compound & case & functional & remark & result \\
\hline
amorphous indium gallium oxide with an atomic In:Ga ratio of 2:1 & 12 O atoms (those within 4 Å of the defect) at an O vacancy holding one H (charge +1; as H on metal; the missing O was bonded to 2 In and 2 Ga; nearest metals Ga at 2.0 Å, In at 2.0 Å, In at 2.2 Å, Ga at 2.5 Å and Ga at 3.7 Å) & r2SCAN & not checked against measurements; a learned potential made the glass; without the cell's charged background, about 0.2 eV higher per unit of positive charge & site-averaged initial-state O 1s CLBE shift relative to the same sites without the defect 0.13 eV \\
a-InGaZnO (In:Ga:Zn = 2:1:2) & 11 O atoms (those within 4 Å of the defect) at interstitial H (charge -1; as H on metal; nearest metals In at 1.8 Å, Zn at 1.9 Å, Ga at 2.7 Å, Zn at 2.8 Å and In at 3.6 Å) & r2SCAN & not checked against measurements; a learned potential made the glass; usually not the lowest form at this charge; includes a lasting rearrangement of the glass; without the cell's charged background, about 0.2 eV higher per unit of positive charge & site-averaged initial-state O 1s CLBE shift relative to the same sites without the defect 0.00 eV \\
amorphous indium zinc oxide with an atomic In:Zn ratio of 2:1 & 9 non-hydroxyl O atoms (those within 4 Å of the defect) at interstitial H (charge +1; as a hydroxyl; nearest metals Zn at 2.4 Å, In at 2.5 Å, In at 2.6 Å, In at 2.7 Å and Zn at 2.8 Å) & r2SCAN & not checked against measurements; a learned potential made the glass; without the cell's charged background, about 0.2 eV higher per unit of positive charge & site-averaged initial-state O 1s CLBE shift relative to the same sites without the defect 0.14 eV \\
amorphous gallium zinc oxide with an atomic Ga:Zn ratio of 5:1 & 21 non-hydroxyl O atoms (those within 4 Å of the defect) at an O vacancy holding two H (charge +2; as one H on metal and a hydroxyl; the missing O was bonded to 3 Ga; nearest metals Ga at 1.9 Å, Ga at 2.0 Å, Ga at 2.1 Å, Zn at 3.0 Å and Ga at 3.1 Å) & r2SCAN & not checked against measurements; a learned potential made the glass; without the cell's charged background, about 0.2 eV higher per unit of positive charge & site-averaged initial-state O 1s CLBE shift relative to the same sites without the defect 0.16 eV \\
a-InGaZnO (In:Ga:Zn = 1:4:1) & 11 O atoms (those within 4 Å of the defect) at an O vacancy (charge +2; the missing O was bonded to 2 Ga and 1 Zn; nearest metals Ga at 2.2 Å, Zn at 2.5 Å, Ga at 2.9 Å, Ga at 3.0 Å and Ga at 3.2 Å) & r2SCAN & not checked against measurements; a learned potential made the glass; includes a lasting rearrangement of the glass; without the cell's charged background, about 0.2 eV higher per unit of positive charge & site-averaged initial-state O 1s CLBE shift relative to the same sites without the defect -0.12 eV \\
a-InGaZnO (In:Ga:Zn = 5:1:6) & 12 O atoms (those within 4 Å of the defect) at an O vacancy (charge +2; the missing O was bonded to 4 Zn; nearest metals Zn at 2.0 Å, Zn at 2.1 Å, Zn at 2.1 Å, Zn at 2.3 Å and Ga at 3.3 Å) & r2SCAN & not checked against measurements; a learned potential made the glass; without the cell's charged background, about 0.2 eV higher per unit of positive charge & site-averaged initial-state O 1s CLBE shift relative to the same sites without the defect 0.02 eV \\
amorphous In-Ga-Zn oxide (In:Ga:Zn = 3:2:1) & 102 O atoms, defect-free, quenched sample 7 & r2SCAN & not checked against measurements; a learned potential made the glass & mean initial-state O 1s BE shift of the 3 atoms with 3 In nearest neighbors (vs. the overall O mean) -0.14 eV; O 1s XPS binding energy shift from the all-O average (initial-state approximation, mean of the 11 sites bonded to 3 In and 1 Ga) 0.03 eV; O 1s XPS binding energy shift from the all-O average (initial-state approximation, mean of the 5 sites bonded to 3 In and 1 Zn) -0.04 eV; mean initial-state O 1s BE shift of the 8 atoms with 4 In nearest neighbors (vs. the overall O mean) 0.10 eV; O 1s XPS binding energy shift from the all-O average (initial-state approximation, mean of the 8 sites bonded to 1 In and 2 Ga) 0.13 eV; mean initial-state O 1s BE shift from the all-site mean for the 11 sites with 1 In, 1 Ga and 1 Zn nearest neighbours -0.14 eV \\
a-InGaZnO (In:Ga:Zn = 2:3:1) & 12 non-hydroxyl O atoms (those within 4 Å of the defect) at interstitial H (charge +1; as a hydroxyl; nearest metals Zn at 2.5 Å, Ga at 2.6 Å, In at 2.6 Å, In at 2.7 Å and In at 2.7 Å) & r2SCAN & not checked against measurements; a learned potential made the glass; without the cell's charged background, about 0.2 eV higher per unit of positive charge & site-averaged initial-state O 1s CLBE shift relative to the same sites without the defect 0.11 eV \\